DFT results

Q: What does r2SCAN give for an In atom (neighbours O at 2.03, 2.09, 2.21 and 2.22 Å; nearest metal In at 3.04 Å; 2.26 Å from the defect) at an O vacancy (charge +1; the missing O was bonded to 4 In; nearest metals In at 2.2 Å, In at 2.3 Å, In at 2.5 Å, In at 2.5 Å and Ga at 3.5 Å) in amorphous InGaZnO4 of low density (5.53 g/cm³) (remark: not checked against measurements; a learned potential made the glass; this method's Ga and In couplings were 30 to 70% too small in two measured radicals; the isotropic part lacks core polarization; this form is never the stable one in HSE06)?
A: The ¹¹⁵In isotropic hyperfine coupling constant is 1515 MHz, the ¹¹⁵In hyperfine coupling tensor principal component (smallest in magnitude) is 1467 MHz, the ¹¹⁵In hyperfine interaction along the principal axis of second-strongest coupling is 1473 MHz and the ¹¹⁵In hyperfine interaction along the principal axis of strongest coupling is 1605 MHz.